Computed values

| crystal | system | method | remark | result |
|---|---|---|---|---|
| CH3 adsorbed on Rh(111) precovered with 3.0 PF3 per nm² | 1.01 nm² cell | RPBE//rev-vdW-DF2 | the same calculation in rev-vdW-DF2 missed its lab check on clean surfaces | adsorption energy, with more negative values meaning stronger binding -1.33 eV; adsorption energy difference from the bare surface (positive if weaker) 0.09 eV |
| SiMe3Cl adsorbed on GaN(10-10), with one OH on each top Ga and one H on each top N | intact molecule, surface coverage 1.01 nm^-2 | RPBE-D3//r2SCAN+rVV10 | not checked against measurements; at best metastable, as a reacted form is lower in r2SCAN+rVV10 | Ead (negative values indicate attraction to the surface) -0.49 eV |
| Zr(NMe2)4 adsorbed on bare α-quartz SiO2(0001), closed by siloxane bridges | intact molecule, surface coverage 0.70 nm^-2 | rev-vdW-DF2//r2SCAN+rVV10 | not checked against measurements | Ead (negative values indicate attraction to the surface) -0.55 eV |
| F/WSi2(112) (tetragonal, Si termination, O precoverage 12.1 nm⁻²) | A = 1.24 nm² | r2SCAN+rVV10//rev-vdW-DF2 | the same calculation in rev-vdW-DF2 missed its lab check on clean surfaces; the surface itself rearranges; the layer rearranges into a higher form than its reference, and a lower one may exist; may include a further rebuilding of the surface | adsorption energy, with more negative values meaning stronger binding -5.71 eV; adsorption energy difference from the bare surface (positive if weaker) -0.10 eV |
| NbI5* on NbSi2(10-12) (Si-terminated) with 7.8 Cl per nm² pre-adsorbed | A = 1.53 nm² | r2SCAN+rVV10//rev-vdW-DF2 | the same calculation in rev-vdW-DF2 missed its lab check on clean surfaces; the surface itself rearranges; the layer rearranges into a lower form than its reference; an adsorbed state may be short-lived; it may split as it lands; the layer has a lower arrangement that the search missed | adsorption energy, with more negative values meaning stronger binding -0.66 eV |
| MeSH adsorbed on bare monoclinic HfO2(-111) | intact molecule, surface coverage 0.76 nm^-2 | ωB97M-V//r2SCAN+rVV10 | not checked against measurements; at best metastable, as a reacted form is lower in r2SCAN+rVV10 | Ead (negative values indicate attraction to the surface) -1.09 eV |
| NH3 on Cl/Ir(111) at an Cl precoverage of 7.8 atoms/nm² | A = 1.03 nm² | r2SCAN+rVV10//rev-vdW-DF2 | the same calculation in rev-vdW-DF2 missed its lab check on clean surfaces; the layer rearranges into a higher form than its reference, and a lower one may exist; the search may have missed a lower arrangement of the layer | adsorption energy, with more negative values meaning stronger binding -1.78 eV; adsorption energy difference from the bare surface (positive if weaker) -0.31 eV |
| N2 adsorbed on Ru(0001) already carrying 9.8 CO adsorbates per square nanometre | A = 1.02 nm² | r2SCAN+rVV10//rev-vdW-DF2 | the same calculation in rev-vdW-DF2 missed its lab check on clean surfaces | adsorption energy, with more negative values meaning stronger binding -0.78 eV; adsorption energy difference from the bare surface (positive if weaker) 0.06 eV |